First-principles data

Task: estimate the r2SCAN result for LuAuSSe (R-3m) (at the lattice parameters of LuAgSSe).
Answer: mean distance to the nearest neighbour 2.649 Å and mean distance from the Au site to its 7 nearest neighbours 2.810 Å

Task: estimate the HSE06 result for NiPtF6 (R-3) ((10-10)-plane biaxial strain: +1.5%, cell clamped out of plane).
Answer: mean distance to the nearest neighbour 1.945 Å, shortest distance from Pt to its first shell of neighbours 1.935 Å and longest distance from Pt to its first shell of neighbours 1.937 Å

Q: What does r2SCAN give for Zr2CN (P3m1) (at the lattice parameters of Ti2CN)?
A: The mean distance to the nearest neighbour is 2.131 Å and the mean distance from the Zr site to its 6 nearest neighbours is 2.140 Å.

Q: What does r2SCAN give for bcc Mo (+1% [110] uniaxial strain, lateral dimensions fixed)?
A: The mean distance to the nearest neighbour is 2.728 Å, the shortest distance from Mo to its first shell of neighbours is 2.728 Å and the longest distance from Mo to its first shell of neighbours is 2.746 Å.

Task: estimate the r2SCAN result for Ti2NiAl3 (R-3m) (at the lattice parameters of Ti2PdAl3).
Answer: mean distance to the nearest neighbour 2.655 Å and mean distance from the Ni site to its 6 nearest neighbours 2.515 Å

Task: estimate the r2SCAN result for Sn6SiC (P3m1) ((0001)-plane biaxial strain: +1.5%, cell clamped out of plane).
Answer: mean distance to the nearest neighbour 2.544 Å, shortest distance from C to its first shell of neighbours 2.193 Å and longest distance from C to its first shell of neighbours 2.193 Å

Task: estimate the PBEsol result for ordered In0.5Al0.5S (Pnma) (at the lattice parameters of InAlSe2).
Answer: mean distance to the nearest neighbour 2.399 Å and mean distance from the S site to its first shell of neighbours 2.302 Å

Task: estimate the r2SCAN result for MgCd2Se2Te (Cm) (on the lattice of MgZn2Se2Te).
Answer: mean distance to the nearest neighbour 2.511 Å and mean distance from the Cd site to its 4 nearest neighbours 2.602 Å

Q: What does r2SCAN give for Cu2PbTe3 (Imm2) (at the lattice parameters of Cu2SnTe3)?
A: The mean distance to the nearest neighbour is 2.596 Å and the mean distance from the Pb site to its 4 nearest neighbours is 2.930 Å.

Q: What does r2SCAN give for Cu2ZnI4 (I-42m) (+2% [100] uniaxial strain, lateral dimensions fixed)?
A: The mean distance to the nearest neighbour is 2.626 Å, the shortest distance from I to its first shell of neighbours is 2.624 Å and the longest distance from I to its first shell of neighbours is 2.638 Å.

Q: What does r2SCAN give for Pd5Mg (P-62m) (on the lattice of Pd5Zn)?
A: The mean distance to the nearest neighbour is 2.739 Å and the mean distance from the Mg site to its 12 nearest neighbours is 2.752 Å.

Q: What does r²SCAN+D3(BJ) give for Sn3SSe5 (R3) (+1.2% shear deformation between [1-100] and [11-20])?
A: The mean distance to the nearest neighbour is 2.650 Å, the shortest distance from Se to its first shell of neighbours is 2.685 Å and the longest distance from Se to its first shell of neighbours is 2.723 Å.